{"formula": "CsRbIn2O2", "sg": "Cm", "case": "(010) surface, 3.6 Å film", "xc": "r2SCAN", "remark": "doubtful: the cells may differ in a second way, such as a distortion that only some of them made, so their differences needn't come from the stated change", "surface energy [J/m²]": 0.23}
{"formula": "In2Mg7", "sg": "P-31m", "case": "(11-20) face, 8.3 Å thick", "xc": "MS0", "remark": "doubtful: it includes the strain energy of another functional's geometry", "surface energy [J/m²]": 0.66}
{"formula": "SnRuMn2", "sg": "F-43m", "case": "(110) face, 8.6 Å thick", "xc": "r2SCAN", "remark": "doubtful: it includes the strain energy of another functional's geometry", "surface energy [J/m²]": 1.08}
{"formula": "CuNiPd", "sg": "I4mm", "case": "(110) face, 9.4 Å thick", "xc": "EAM (force field)", "surface energy [J/m²]": 1.62}
{"formula": "Bi4Mg2SrBa", "sg": "I4mm", "case": "(100) face, 6.9 Å thick", "xc": "PBEsol", "surface energy [J/m²]": 0.70}
{"formula": "TiIrZnGa", "sg": "F-43m", "case": "(110) surface, 8.6 Å film", "xc": "MS-PBEl", "remark": "doubtful: it includes the strain energy of another functional's geometry", "surface energy [J/m²]": 1.65}
{"formula": "CuAg4", "sg": "P4/mmm", "case": "(110) face, 4.0 Å thick", "xc": "PBEsol", "surface energy [J/m²]": 1.21}
{"formula": "Rh5Ru4", "sg": "I4/mmm", "case": "(110) face, 11.3 Å thick", "xc": "LDA", "remark": "doubtful: it includes the strain energy of another functional's geometry", "surface energy [J/m²]": 3.73}
{"formula": "Ni3Fe", "sg": "P4/mmm", "case": "(110) surface, 3.5 Å film", "xc": "PBEsol+SOC", "surface energy [J/m²]": 2.59}
{"formula": "Zr6CN2", "sg": "P-31m", "case": "(10-10) face, 14.7 Å thick", "xc": "MACE-MPA-0 (machine-learned potential)", "surface energy [J/m²]": 1.86}
{"formula": "Zn2Au2YSr", "sg": "P-3m1", "case": "(11-20) face, 6.8 Å thick", "xc": "vdW-DF2", "remark": "doubtful: it includes the strain energy of another functional's geometry", "surface energy [J/m²]": 0.78}
{"formula": "V5Ti", "sg": "Cmmm", "case": "(100) face, 4.3 Å thick", "xc": "HSE03", "remark": "doubtful: it includes the strain energy of another functional's geometry", "surface energy [J/m²]": 2.29}
{"formula": "delafossite AgScO2", "sg": "R-3m", "case": "(11-20) face, 8.0 Å thick", "xc": "HSE06", "surface energy [J/m²]": 1.07}
{"formula": "vanadium(III) oxyfluoride (VOF)", "sg": "P4_12_12", "case": "(100) face, 9.2 Å thick", "xc": "PET-OMat-S (machine-learned potential)", "surface energy [J/m²]": 1.07}
{"formula": "BaYPt2", "sg": "P4/mmm", "case": "(110) surface, 10.1 Å film", "xc": "HSE06", "remark": "doubtful: it includes the strain energy of another functional's geometry", "surface energy [J/m²]": 0.67}
{"formula": "Au3CuIn2Sn6", "sg": "P-3m1", "case": "(10-10) surface, 3.8 Å film", "xc": "rev-vdW-DF2", "remark": "doubtful: it includes the strain energy of another functional's geometry", "surface energy [J/m²]": 0.57}
{"formula": "MgSc4Zr", "sg": "P4/mmm", "case": "(110) surface, 11.3 Å film", "xc": "HSE06", "remark": "doubtful: it includes the strain energy of another functional's geometry", "surface energy [J/m²]": 1.17}
{"formula": "Pt2Mg5", "sg": "C2/c", "case": "(001) face, 11.2 Å thick", "xc": "r2SCAN+D3(BJ)+SOC", "remark": "doubtful: it includes the strain energy of another functional's geometry", "surface energy [J/m²]": 1.58}
{"formula": "ZnRh2Y3Mg3", "sg": "P-62m", "case": "(10-10) face, 6.4 Å thick", "xc": "SOGGA", "remark": "doubtful: it includes the strain energy of another functional's geometry", "surface energy [J/m²]": 1.35}
{"formula": "AuZnGe", "sg": "F-43m", "case": "(110) surface, 6.4 Å film", "xc": "r2SCAN", "surface energy [J/m²]": 0.85}
{"formula": "AlGa2As3", "sg": "P31m", "case": "(10-10) face, 12.0 Å thick", "xc": "HSE06", "surface energy [J/m²]": 0.67}
{"formula": "In3P2Sb", "sg": "Cmc2_1", "case": "(110) face, 8.4 Å thick", "xc": "PET-OMAD-S (machine-learned potential)", "surface energy [J/m²]": 0.49}
{"formula": "Mo3Ti3Ge2Si", "sg": "P-62m", "case": "(10-10) face, 6.0 Å thick", "xc": "r2SCAN+SOC", "remark": "doubtful: it includes the strain energy of another functional's geometry", "surface energy [J/m²]": 2.21}
{"formula": "Nb2V3Mo2", "sg": "R-3m", "case": "(10-11) surface, 11.2 Å film", "xc": "SevenNet-0 (machine-learned potential)", "surface energy [J/m²]": 3.07}